RhAl in Pm-3m, Re migration by the vacancy mechanism, on Rh's site, paired with a vacancy of Rh / PBEsol on r2SCAN geometries (remark: not checked against measurements; activation energies built on it missed their lab check) / E_m (3D): 4.44 eV / energy of the highest solute–vacancy exchange transition state above the lowest-energy solute–vacancy pair: 4.44 eV
gaseous VEtCl3, name: trichloro(ethyl)vanadium / CCSD(T)//ωB97X-D3(BJ) (remark: not checked against measurements) / vertical electron affinity (VEA): 2.69 eV / EA_adiab: 3.14 eV
Ga DB (As_2O back-bonded) near Al₂O₃/In₀.₅Ga₀.₅As(001) with cation termination, 0.5 Å into the In0.5Ga0.5As from interface 1, the upper cation-terminated (001) face of In0.5Ga0.5As against Al2O3, total charge 0, reaction: Ga-H → bare Ga + H on a nearby anion / HSE06 + transition-state theory with a kT/h prefactor (remark: one path at one site in one model; not checked against measurements) / log10 of the zero-point-energy-corrected forward reaction frequency in Hz (s⁻¹) at 125 °C: -2.0 / log10 of the zero-point-energy-corrected forward reaction frequency in Hz (s⁻¹) at 400 °C: 4.3 / zero-point-corrected log10 of the reverse reaction rate in s⁻¹ at 125 °C: 10.3 / zero-point-corrected log10 of the reverse reaction rate in s⁻¹ at 400 °C: 11.6
surface obtained by adding 4.8 S atoms per nm² to bare Mo(110), recoil ejection of MoS from the surface, whole MoS group kicked away from the surface along its normal, ligands shared with neighbours included, 10 Mo-Mo, 1 Mo-S and 2 S-Mo surface bonds, Mo 1.74 Å below the topmost atom, 0.84 nm² slab cell at 0 K, single trajectory, 11.47 eV recoil / r2SCAN molecular dynamics / magnetic moment summed over the atomic spheres of the MoS at 131.94 fs: 2.80 Bohr magnetons / magnetic moment summed over the atomic spheres of the MoS at 166.96 fs: 3.16 Bohr magnetons / magnetic moment summed over the atomic spheres of the MoS at 208.21 fs: 3.08 Bohr magnetons
fluorinated α-Al₂O₃(0001) with 15.3 F/nm², reaction Al* + 3 F* + 3 iPrOH(g) → Al vacancy + Al(OiPr)3(g) + 3 HF(g) at a top Al atom (originally bonded to 3 O and 3 F), cell area 1.37 nm² / HSE06-D3(BJ)//r2SCAN+rVV10 (remark: r2SCAN+rVV10 missed its lab check on which materials etch) / overall reaction energy per atom removed: 5.99 eV
the reaction Ru(dmbd)(CO)3* → Ru(CH3C(CH2)C(CH2)CH2)(CO)3* + H* on Al-terminated RuAl(100) precovered with 6.2 CH3 per nm², 1.61 nm² cell, dmbd: 2,3-dimethylbutadiene / rev-vdW-DF2 (remark: the barrier may be too high, as the path starts above the reactants' lowest state) / d_TS(C-H), breaking bond: 1.55 Å / ν‡ (magnitude of the imaginary frequency, fixed slab): 1294 cm^-1 / net atomic Bader charges summed over the adsorbate in the transition state: -2.17 e / ZPE correction to E_a,fwd: -0.17 eV
SiH₃SiHSiH₃ adsorbate on a C54-type TiSi₂(111) slab with Si termination and 10.3 preadsorbed CH₃ per nm², A = 1.36 nm² / optB88-vdW//rev-vdW-DF2 (remark: the same calculation in rev-vdW-DF2 missed its lab check on clean surfaces; the surface itself rearranges; the layer has a lower arrangement that the search missed; may include a further rebuilding of the surface) / energy of formation from SiH₄(g) and H₂(g): 0.88 eV
In-Ga-Zn oxide (amorphous, 10:1:1 metal atomic ratio), O atom (bonded to 4 In; 2.70 Å from the defect) at interstitial H (charge -1; as H on metal; nearest metals In at 1.8 Å, In at 2.6 Å, In at 2.9 Å, In at 3.0 Å and In at 3.1 Å) / LAK on r2SCAN geometries (remark: such values missed their lab check; a learned potential made the glass; the structure isn't a minimum in HSE06; usually not the lowest form at this charge) / C_Q (e²qQ/h) of ¹⁷O: 1.10 MHz
amorphous InGaZnO4, Ga atom (bonded to 4 O; 3.28 Å from the defect) at an O vacancy holding one H (charge -1; as H on metal; the missing O was bonded to 2 Ga and 1 Zn; nearest metals Ga at 1.4 Å, Zn at 1.9 Å, Ga at 2.3 Å, Ga at 3.0 Å and Zn at 3.4 Å) / LAK on r2SCAN geometries (remark: such values missed their lab check; a learned potential made the glass; it may ionize in a larger cell; metals trap two of the electrons, and in HSE06 such forms are almost never as stable as charge +1) / ⁷¹Ga NMR quadrupolar coupling parameter C_Q: -10.9 MHz
gaseous Ni(EtCp)F, name: (ethylcyclopentadienyl)fluoronickel / binary-encounter-Bethe (BEB) theory on G0W0 levels//ωB97X-D3(BJ) (remark: not checked against measurements) / maximum total electron-impact ionization cross section: 20.7 Å² / electron energy E_max at peak ionization cross section: 88 eV
bixbyite In₂O₃ in Ia3̄, cubic, Tc dopant on an In site (TcIn), charge state +2, S = 1, In site with 6 O neighbors at 2.19 Å on average, approximate C2 symmetry / PBEsol on HSE06 geometries / total spin population on the In atoms: 0.12 electrons / total spin population on the O atoms: 0.54 electrons / total spin population on the Tc atoms: 1.34 electrons
aqueous oxidation of the Si-H bond of Si(SiH₃)₂(OH)-H (a cluster model of silicon) by H₂O₂ with HCl, microsolvated by 3 additional waters, 1 M etchant with its components preassociated, oxidation via a stepwise route / ωB97M-V/C-PCM//B3LYP-D4 (remark: this method missed its lab check) / activation free energy at 25 °C (largest rise from the reactants or any earlier minimum): 98.0 kJ/mol / common logarithm of the transition-state theory (TST) rate per bond per second with 1 molar pre-associated etchant at 25 °C: -4.4
zinc blende GaP in F4̄3m, cubic, I dopant on a P site (IP) / DD-RSH-CAM / d_min(I–Ga), q = +1: 2.74 Å / I off-site displacement, q = +1: 0.22 Å / d_min(I–Ga), q = 0: 2.74 Å / I off-site displacement, q = 0: 0.34 Å
H-free amorphous silicon oxycarbide (9% C) with one extra Ni atom, in the 0 charge state, mean over the most stable site of each cell / HSE06 on r2SCAN geometries (remark: not checked against measurements; the glass is a bond-switching model) / solution energy referenced to the isolated Ni atom: -1.63 eV
bare α-quartz SiO₂(0001) closed by siloxane bridges, etch step (*O)3SiF + HF(g) → (*O)2SiF2 + *OH (HF breaking the Si-O back bond; once the site has reacted with 1 HF), in-plane cell area of 1.44 nm² / r2SCAN+rVV10 / Si-F distance at the transition state (a bond that the reaction forms): 1.87 Å / O-H distance at the transition state (a bond that the reaction forms): 1.14 Å / scissile F–H bond length in the transition structure: 1.23 Å / scissile Si–O bond length in the transition structure: 1.73 Å / transition-state imaginary frequency ν‡ (lower limit): 764 cm^-1
vapor-phase conversion of B(CH₃)₃ and SiCl(CH₃)₃ into BCl(CH₃)₂ and Si(CH₃)₄ by exchange of ligands / transition-state theory with Eckart tunneling on PBE0-D3(BJ)//ωB97X-D3(BJ) (remark: not checked against measurements) / log₁₀ of the rate coefficient in cm³ molecule⁻¹ s⁻¹ at 100 °C in the high-pressure limit: -40.6 / log₁₀ of the rate coefficient in cm³ molecule⁻¹ s⁻¹ at 200 °C in the high-pressure limit: -35.3 / log₁₀ of the rate coefficient in cm³ molecule⁻¹ s⁻¹ at 300 °C in the high-pressure limit: -31.8 / log₁₀ of the rate coefficient in cm³ molecule⁻¹ s⁻¹ at 400 °C in the high-pressure limit: -29.3
In-Ga-Zn oxide (amorphous, 1:2:1 metal atomic ratio), Ga atom (bonded to 4 O; 3.33 Å from the defect) at an O vacancy holding one H (charge -1; as H on metal; the missing O was bonded to 1 In and 2 Zn; nearest metals Zn at 1.7 Å, Zn at 1.9 Å, In at 2.3 Å, Ga at 3.3 Å and Ga at 3.7 Å) / LAK on r2SCAN geometries (remark: such values missed their lab check; a learned potential made the glass; metals trap two of the electrons, and in HSE06 such forms are almost never as stable as charge +1) / ⁷¹Ga NMR quadrupolar coupling parameter C_Q: 16.5 MHz
Si–N bond scission by aqueous HF/HCl in the SiN_x model cluster Si(NHSiH₃)₂(NH₂)-NHSiH₃, extra explicit H2O: 3, etchant: 1 mol/L, preassociated, mechanism: associative / ωB97M-V/SMD//B3LYP-D4 (remark: this method missed its lab check; ωB97M-V's Si-N barriers are far below those from measured etch rates) / gas-phase electronic contribution to the activation free energy at 25 °C: 41.2 kJ/mol / implicit solvation contribution to the free energy barrier at 25 °C: -1.1 kJ/mol / ZPE correction to the activation free energy at 25 °C: -10.2 kJ/mol / thermal enthalpy contribution to ΔG‡ at 25 °C: 2.9 kJ/mol / entropic barrier −TΔS‡ at 25 °C: -7.2 kJ/mol
β-Si3N4(0001) with 6.0 NH2 and 6.0 NH per nm², after 4.0 exchanges per nm² of NH2 for F, one impact of a neutral 25 eV Ar atom, incident along the normal, on a line that passes 1.43 Å from F 0.2 Å below the top and 1.64 Å from H 0.8 Å below the top, slab at 0 K, at the moment of the greatest force on the projectile / PBEsol on r2SCAN geometries (remark: not checked against measurements; one trajectory, not a mean) / potential energy relative to the slab at rest and the projectile at infinity: 10.82 eV
a bilayer of GaSe-type In2SeTe (Te-In-In-Se from the bottom) on GaSe-type In2SeTe (Se-In-In-Te from the bottom) in AbbA CbbC stacking, sites lettered from the bottom, anions in capitals / rev-vdW-DF2 (remark: not checked against measurements) / in-plane rigid-layer mode frequency: 12.8 cm^-1 / out-of-plane rigid-layer mode frequency: 20.4 cm^-1
hydroxylated monoclinic ZrO₂(1̄11) surface bearing 4.5 bridging OH per nm², reaction O-H* + Zr(MeCp)2Me(OMe) → O-Zr(MeCp)2Me* + MeOH (first ligand exchange), simulation cell of area 1.33 nm² / r2SCAN+rVV10 / Hirshfeld charge Q_Hirsh (reacting Zr, TS): 0.91 e / E_HOMO (slab, vs. vacuum, after reaction, any gas product removed): -5.40 eV / slab LUMO energy relative to vacuum after the reaction step (any gaseous product removed): -1.88 eV / difference in surface-normal dipole per cell, reacted surface without any gaseous product minus the step's starting surface (positive towards the vacuum): 0.18 e Å
TiSi in Pnma, orthorhombic, suspended (100)-oriented film, 1.95 nm in thickness,, 24-atomic-layer slab, both surfaces Ti-terminated, unrelaxed spacing of 0.86 Å to the subsurface Si layer, T = 300 K, transport along [001] / DFT (r2SCAN) (remark: not checked against measurements; very sensitive to the Fermi level) / ballistic electrical conductance per unit width with a rigid -0.2 eV shift of the Fermi level: 7.98 G₀/nm / ballistic electrical conductance per unit width with a rigid -0.1 eV shift of the Fermi level: 5.69 G₀/nm / ballistic electrical conductance per unit width with a rigid +0.1 eV shift of the Fermi level: 7.26 G₀/nm / ballistic electrical conductance per unit width with a rigid +0.2 eV shift of the Fermi level: 7.66 G₀/nm
gaseous AsMe2(NHtBu), name: (tert-butylamino)dimethylarsine / B2GP-PLYP-D3(BJ)//ωB97X-D3(BJ) (remark: not checked against measurements) / IE_v: 8.34 eV / adiabatic IP: 7.36 eV
interstitial C defect in the near-interface region of an Al₂O₃/4H-SiC(0001) stack, 0.7 Å into the amorphous Al2O3 from interface 1, the Si face, (0001), of 4H-SiC against Al2O3, bonded to 1 C + 3 Si at charge +2, bonded to 4 Si at charge -2 / hybrid DFT (HSE06) (remark: one site in one model; its depth differs with its charge) / net magnetic moment (spin only) in charge state +2: 0.00 Bohr magnetons / distance from the C atom to its nearest bonded neighbour, C, charge state +2: 1.629 Å / IAO charge of the C atom, charge state +2: -0.79 e